DFT results

compound, functional, remark, result
Si/Si0.0625Ge0.9375 on Si0.5Ge0.5(001), HSE06+SOC, -, conduction band offset ΔE_c (positive if lower in Si) 0.670 eV; valence band offset ΔE_v (positive if lower in Si0.0625Ge0.9375) -0.721 eV; theoretical bandgap of Si 0.793 eV; theoretical bandgap of Si0.0625Ge0.9375 0.741 eV
GaAs0.75P0.25/Al0.125Ga0.875As on GaAs(001), HSE06+SOC, -, conduction band offset ΔE_c (positive if lower in GaAs0.75P0.25) -0.0722 eV; valence band offset ΔE_v (positive if lower in Al0.125Ga0.875As) 0.00503 eV; theoretical bandgap of GaAs0.75P0.25 1.51 eV; theoretical bandgap of Al0.125Ga0.875As 1.44 eV
"CaSnO3/BaTiO3, (001) orientation, at the in-plane lattice constant of SrTiO3", a dielectric-dependent hybrid+SOC, this method failed a lab check: barrier for electrons, conduction band offset ΔE_c (positive if lower in CaSnO3) -0.871 eV
"ZnSe/AlGaAs (25% Al), (110) orientation, at the in-plane lattice constant of Ge", HSE06+SOC, this method failed a lab check: barrier for electrons, conduction band offset ΔE_c (positive if lower in ZnSe) 0.128 eV
"GaSb/In0.9375Al0.0625As0.75Sb0.25, (001) orientation, at the in-plane lattice constant of GaSb", HSE06+SOC, -, conduction band offset ΔE_c (positive if lower in GaSb) -0.761 eV; valence band offset ΔE_v (positive if lower in In0.9375Al0.0625As0.75Sb0.25) 0.347 eV; theoretical bandgap of GaSb 0.589 eV; theoretical bandgap of In0.9375Al0.0625As0.75Sb0.25 0.175 eV
"AlAs/In0.125Al0.875As0.9375P0.0625, (110) orientation, at the in-plane lattice constant of In0.9375Ga0.0625P", HSE06+SOC, -, conduction band offset ΔE_c (positive if lower in AlAs) 0.0282 eV; valence band offset ΔE_v (positive if lower in In0.125Al0.875As0.9375P0.0625) -0.0404 eV; theoretical bandgap of AlAs 1.83 eV; theoretical bandgap of In0.125Al0.875As0.9375P0.0625 1.82 eV
"InPSb (43.75% Sb)/In0.125Al0.875As0.1875Sb0.8125, (001) orientation, at the in-plane lattice constant of In0.125Al0.875Sb", HSE06+SOC, -, conduction band offset ΔE_c (positive if lower in InP0.5625Sb0.4375) 0.853 eV; valence band offset ΔE_v (positive if lower in In0.125Al0.875As0.1875Sb0.8125) 0.0256 eV; theoretical bandgap of InP0.5625Sb0.4375 0.455 eV; theoretical bandgap of In0.125Al0.875As0.1875Sb0.8125 1.33 eV
"Hg0.6875Cd0.0625Mg0.25S0.875Se0.125/ZnSSe (50% Se), (001) orientation, at the in-plane lattice constant of GaAs", HSE06+SOC, -, conduction band offset ΔE_c (positive if lower in Hg0.6875Cd0.0625Mg0.25S0.875Se0.125) 1.45 eV; valence band offset ΔE_v (positive if lower in ZnS0.5Se0.5) 0.0123 eV; theoretical bandgap of Hg0.6875Cd0.0625Mg0.25S0.875Se0.125 1.13 eV; theoretical bandgap of ZnS0.5Se0.5 2.60 eV
"GaN/In0.1875Al0.0625Ga0.75N, (10−10) orientation, at the in-plane lattice constant of GaN", HSE06+SOC, -, conduction band offset ΔE_c (positive if lower in GaN) -0.389 eV; theoretical bandgap of GaN 3.22 eV; theoretical bandgap of In0.1875Al0.0625Ga0.75N 2.71 eV
"MgSSe (6.25% Se)/ZnSe, (001) orientation, at the in-plane lattice constant of GaAs", HSE06+SOC, -, conduction band offset ΔE_c (positive if lower in MgS0.9375Se0.0625) -0.536 eV; valence band offset ΔE_v (positive if lower in ZnSe) -1.49 eV; theoretical bandgap of MgS0.9375Se0.0625 4.35 eV; theoretical bandgap of ZnSe 2.32 eV
"InGaSb (6.25% In)/InAs, (001) orientation, at the in-plane lattice constant of InAs", HSE06+SOC, -, conduction band offset ΔE_c (positive if lower in In0.0625Ga0.9375Sb) -0.845 eV; valence band offset ΔE_v (positive if lower in InAs) 0.628 eV; theoretical bandgap of In0.0625Ga0.9375Sb 0.516 eV; theoretical bandgap of InAs 0.300 eV
"GaAs/GaAsP (31.25% P), (110) orientation, at the in-plane lattice constant of GaAs", HSE06+SOC, -, conduction band offset ΔE_c (positive if lower in GaAs) 0.0989 eV; valence band offset ΔE_v (positive if lower in GaAs0.6875P0.3125) 0.101 eV; theoretical bandgap of GaAs 1.30 eV; theoretical bandgap of GaAs0.6875P0.3125 1.50 eV